crystal; space group; case; method; remark; result
RuAl (ruthenium aluminide); #221; glide on (110) with slip vector 1/2[1-11]; r2SCAN meta-GGA; -; Burgers vector magnitude of the slip 2.584 Å
a-Si3N4 slab terminated by NH2 (4.3 nm⁻²) and NH (4.3 nm⁻²); -; "reaction N-H* + Ru(EtCp)(dmpd) → N-Ru(EtCp)* + Hdmpd (Ru(EtCp)(dmpd) = (2,4-dimethylpentadienyl)(ethylcyclopentadienyl)ruthenium) at a full inhibitor layer of acetylacetone (enol) (bound by Hacac + NH2* → C5H7O2* + NH3; 3.4 per nm²), less one molecule per cell,, A = 1.16 nm² per cell"; rev-vdW-DF2//r2SCAN+rVV10; "not checked against measurements; a higher saddle may lie on the way; from a constrained structure, not a true saddle; its edge-sharing tetrahedra may be unusually reactive; one patch of a glass that a learned potential made; the constraint may raise the top; the slab has a lower form"; "saddle-point energy relative to the isolated reactants 2.17 eV; change in transition-state energy due to the inhibitor (inhibited − uninhibited, most favorable site on each) 1.76 eV"
amorphous oxide of In and Zn in the atomic ratio 1:2; -; O atom (bonded to 1 In and 3 Zn at 1.99 to 2.15 Å), defect-free, melt-quenched sample 2; r2SCAN meta-GGA; "such values missed their lab check; a learned potential made the glass"; "¹⁷O quadrupole coupling constant (C_Q) 2.87 MHz; electric-field-gradient (EFG) asymmetry η 0.71"
interstitial C atom close to the interface between SiO2 and 4H-SiC(11-20); -; host: amorphous SiO2, depth from interface 1: 2.2 Å, coordination at charge +2: 1 O + 1 Si, at charge -2: 1 O + 2 Si; HSE06 hybrid DFT; one site in one model; "net magnetic moment (spin only) in charge state 0 0.00 μB; C–O bond length, the shortest bond of the C atom, in charge state 0 1.209 Å; IAO charge on the carbon atom (q = 0) -0.17 e"